DFT results

* rock salt PbSe in Fm$\bar{3}$m, (001) face, 12.2 Å film: RPBE ionization potential (IP) 4.26 eV